Simulation summary

| Crystal | Symmetry | Theory | Remark | Result |
|---|---|---|---|---|
| RbYbBr3 | Pm-3m | HSE06 | - | K0 23 GPa |
| trigonal HfSe6TaTi | P3m1, No. 156 | LDA | - | V/N 21 Å³ per atom |
| rhombohedral LiO6Pb2Ti | R3, No. 146 | BLYP | doubtful: it includes the strain energy of another functional's geometry | formation energy per atom -1.7 eV per atom |
| In2MnZr2S6 | C2/m | HSE06 | - | net magnetic moment μ 0.5 μB per atom |